DFT results

Within ωB97M-V//ωB97X-D3(BJ), the gas-phase dissociation Se(NH2)(NEt2)⁺ → Se(NEt2) + NH2⁺ (remark: not checked against measurements; the ion is at best metastable) is found to have a dissociation energy at 0 K of 6.06 eV.

Within ωB97M-V//ωB97X-D3(BJ), the gas-phase dissociation GaH2(NMe2)⁺ → GaH2 + NMe2⁺ (rearranged) (remark: not checked against measurements) is found to have a dissociation energy at 0 K of 1.29 eV.

the gas-phase dissociation Cu(acac)(thf)⁻ (in loosely held pieces) → Cu(acac)⁻ + THF (acac: acetylacetonato, thf: tetrahydrofuran) was studied in ωB97M-V//ωB97X-D3(BJ) (remark: not checked against measurements; the ion is at best metastable; a dipole-bound anion wouldn't show in this basis), where its dissociation energy at 0 K equals 0.37 eV.

the gas-phase dissociation Cr(CO)4(SMe2)⁺ → Cr(CO)4 + Me2S⁺ was studied in ωB97M-V//ωB97X-D3(BJ) (remark: not checked against measurements; far from the other functionals; the double hybrid and the other functionals disagree; a ground state's spin is unsure), where its dissociation energy at 0 K equals 3.34 eV.